{"formula": "zinc-blende GaP", "sg": "F-43m", "case": "V substituting for Ga, 1 in 27", "xc": "r2SCAN+rVV10", "energy of substitution [eV]": 0.69}
{"formula": "CdZn₃S₂Se₂", "sg": "P4̄m2", "case": "P substitutional on S, 1 out of 8", "xc": "LDA", "computed largest gap near EF [eV]": 0.879, "computed gap between the highest occupied and lowest unoccupied levels [eV]": 0.000}
{"formula": "MgHg₂SSe₂", "sg": "Cmc2₁", "case": "In substitutional on Hg, 1 out of 12", "xc": "SG4", "remark": "doubtful: it includes the strain energy of another functional's geometry", "energy of substitution [eV]": -0.19}
{"formula": "NbN", "sg": "P-62m", "case": "Ta substituting for Nb (3-fold site), 1 in 18", "xc": "HSE06", "energy of substitution [eV]": -0.02}
{"formula": "Ti₂NbCN₂ (110)", "sg": "I4mm", "case": "8.6 Å thin film", "xc": "PET-OMat-S (machine-learned potential)", "surface energy γ [J/m2]": 1.14}
{"formula": "Zr₅S₈", "sg": "R3̄m", "case": "Cl substitutional on S (4-fold site), 1 out of 32", "xc": "PBEsol", "remark": "doubtful", "energy of substitution [eV]": 0.36}
{"formula": "rhombohedral BaBiO₃", "case": "Ir substitutional on Bi (site 2 of 2), 1 out of 8", "xc": "r2SCAN+D3(BJ)", "net spin magnetic moment per cell [μB]": 2, "maximum spin magnetic moment on a single atom [μB]": 1.028}
{"formula": "HfTaC₂ (110)", "sg": "P4/nmm", "case": "9.0 Å thin film", "xc": "SG4", "remark": "doubtful: it includes the strain energy of another functional's geometry", "surface energy γ [J/m2]": 1.84}
{"formula": "La2ZnSi", "sg": "P21/m", "case": "(010) surface, 6.2 Å film", "xc": "HSE06", "DOS within ~0.2 eV of EF [states/eV per atom]": 0.740}
{"formula": "Nb₈FeS₉", "sg": "R3m", "case": "far configuration", "xc": "r2SCAN+rVV10", "DOS within ~0.4 eV of EF [states/eV per atom]": 0.556, "spin polarisation in the vicinity of the Fermi level [%]": -12.62, "net spin magnetic moment per cell [μB]": 5.49, "maximum spin magnetic moment on a single atom [μB]": 3.152}
{"formula": "AlGa4P2As3", "sg": "Cm", "xc": "r2SCAN+D3(BJ)", "hole effective mass (harmonic mean over directions) [mₑ]": 0.208}
{"formula": "Ba₃Ir₄Ge₁₆", "sg": "Fmmm", "case": "Y substitutional on Ba (18-fold site), 1 out of 6", "xc": "MGGAC", "DOS within ~0.4 eV of EF [states/eV per atom]": 0.407}
{"formula": "Ti₂Ir₂NiCuAl₂", "sg": "P4̄m2", "case": "neutral Ni-on-Al antisite, 32-atom supercell, elemental reference states", "xc": "PBEsol", "energy of formation [eV]": 1.56}
{"formula": "Sc₇Co₂Se₂ (010)", "sg": "Imm2", "case": "13.8 Å thin film", "xc": "HSE06", "DOS within ~0.2 eV of EF [states/eV per atom]": 0.507}
{"formula": "HfPtSi", "sg": "P2₁/m", "xc": "r2SCAN", "DOS within ~0.4 eV of EF [states/eV per atom]": 0.249}
{"formula": "Cs₂MgMnCl₆", "sg": "I4/mmm", "case": "Br substitutional on Cl, 1 out of 18", "xc": "HSE12", "computed largest gap near EF [eV]": 5.083, "computed gap between the highest occupied and lowest unoccupied levels [eV]": 5.083, "net spin magnetic moment per cell [μB]": 15, "maximum spin magnetic moment on a single atom [μB]": 4.670}